DFT results

We ran GFN1-xTB (tight binding) on Ga<sub>3</sub>Al<sub>4</sub>As<sub>7</sub> (space group R3m) (ordered R3m structure with 29% unlike-atom pairs) (remark: doubtful: it includes the strain energy of another functional's geometry) and found that its relative energy taking the R3m atomic ordering with 14% unlike-species pairs as zero is -6.933 meV atom⁻¹.